Relaxed structures from a DFT study of a free-standing (111) film of 3 cation layers cut from polar orthorhombic (Pca21) Hf0.5Zr0.5O2; polar axis c, Hf and Zr in alternate planes, with 4 H2O taken up on each face and 1 × (H⁺ taken off on the positive face and H⁺ added on the negative face) per 45 Å² cell

They can include metastable forms, forms that only their symmetry keeps from distorting, and reference structures, such as a clean host or a free molecule. Many lattices were held, and may come from another functional. Learned potentials proposed many of the starting structures, and made any amorphous part.

A film (16 H, 6 Hf, 32 O and 6 Zr atoms), relaxed in r2SCAN+rVV10:
60
Lattice="7.1419 0 0 3.5415 6.3552 0 0 0 27.2" pbc="T T F"
H 2.988 5.109 6.991
H 4.892 1.774 7.193
O 3.424 4.38 7.446
H 2.314 3.334 7.523
H 7.858 3.23 7.589
H 5.886 4.912 7.575
O 5.712 1.833 7.698
O 1.529 2.724 7.787
H 5.9 2.844 7.771
H 0.655 0.506 7.895
O 6.4 4.255 8.056
O 1.018 0.163 8.721
O 8.724 5.745 8.978
O 3.677 2.549 9.313
Zr 3.446 4.725 9.538
Hf 5.267 1.274 9.86
Zr 1.863 1.748 9.868
O 6.941 2.507 9.99
Hf 7.203 4.613 9.958
O 3.37 0.267 10.511
O 9.047 3.763 10.649
O 5.149 4.57 10.691
O 6.546 0.031 11.007
O 4.669 2.003 11.811
O 1.657 1.477 11.915
O 7.25 4.641 12.17
Zr 5.363 3.712 12.63
Zr 3.5 0.454 12.671
Hf 7.184 0.24 12.876
Hf 8.818 3.391 12.851
O 3.374 4.481 12.914
O 6.952 2.29 13.372
O 5.423 5.765 13.556
O 5.238 0.124 13.697
O 2.855 2.062 14.035
O 5.178 3.437 14.772
O 8.137 4.076 14.764
O 0.206 0.368 15.192
Zr 6.972 2.446 15.477
Hf 5.197 5.315 15.696
Zr 8.949 5.757 15.723
O 3.296 0.156 15.849
Hf 3.598 2.299 15.886
O 3.328 4.378 16.247
O 5.395 1.444 16.355
O 1.574 2.274 16.835
O 6.299 3.914 16.963
H 8.725 3.071 17.385
H 6.983 4.403 17.468
H 1.401 0.79 17.706
O 8.414 5.358 17.801
O 4.979 6.164 17.776
H 4.954 2.609 18.125
H 7.847 6.082 18.096
O 3.998 2.464 18.23
H 4.299 5.806 18.392
H 3.67 3.29 18.661
H 9.494 5.077 18.729
O 3.202 4.832 19.283
H 2.994 4.971 20.209
